Computed values

As dangling bond, one As, one Ga and one In backbond, near the Al₂O₃/In₀.₅Ga₀.₅As(001) interface with As-terminated In₀.₅Ga₀.₅As, 1.4 Å into the In0.5Ga0.5As from interface 2, the lower As-terminated (001) face of In0.5Ga0.5As against Al2O3, total charge 0, reaction: As-H + HF → As-F + H2 / HISS (remark: one path at one site in one model; an end point may not be fully relaxed; not checked against measurements) / reaction energy ΔE_r with non-interacting reactants and non-interacting products: 0.50 eV
vapor-phase ligand metathesis of RhH(CO)₄ with Zn(C₂H₅)₂ giving Rh(C₂H₅)(CO)₄ and ZnH(C₂H₅) / ωB97M-V on a saddle from the learned potential OrbMol-v2 (remark: not checked against measurements; DFT didn't confirm this saddle) / singlet transition-state energy without ZPE relative to the free reactants: 212.2 kJ mol⁻¹